Be2ScTaO6 (space group R-3, No. 148), temperature: 300; r²SCAN; lattice thermal conductivity in its best direction at 300 K by the Boltzmann equation in r2SCAN: 13.40 W/(m K); mean lattice thermal conductivity with one isotope of each element at 300 K by the Boltzmann equation in r2SCAN: 12.62 W/(m K); share of the heat-carrying phonons' scattering that is by four-phonon collisions at 300 K by the Boltzmann equation in r2SCAN: 3.4 %; free path beyond which half of the heat is carried at 300 K by the Boltzmann equation in r2SCAN: 83.2 nm; lattice thermal conductivity along a at 300 K by the Boltzmann equation in r2SCAN: 13.40 W/(m K); lattice thermal conductivity along b at 300 K by the Boltzmann equation in r2SCAN: 13.40 W/(m K)
Ag2InAlTe4 (space group I-4, No. 82); r2SCAN+rVV10; lattice thermal conductivity in its best direction at 300 K by the Boltzmann equation in r2SCAN: 1.48 W/(m K)